compound; symmetry; system; theory; remark; result; observed
In; I41/amd; -; DFT-r2SCAN; -; "near-Fermi-level density of states (DOS, window half-width ≈ 0.2 eV) 0.519 states/eV per atom; mean Fermi speed 13.46 10⁵ m/s"; -
monoclinic Sr2RuSnO6; C2/m, no. 12; (100)-plane biaxial strain: +2%, cell clamped out of plane; DFT-PBE; doubtful; strain energy Es 10.43 meV per atom; -
AlB5Sb6; Amm2; -; PBE+D3(BJ); -; atomic volume 23.0 Å^3/atom; -
rocksalt gallium mononitride; -; -; HSE06@PBE; -; computed Eg^dir 3.437 eV; GaN (wurtzite, P63mc): band gap 3.5 eV (300 K)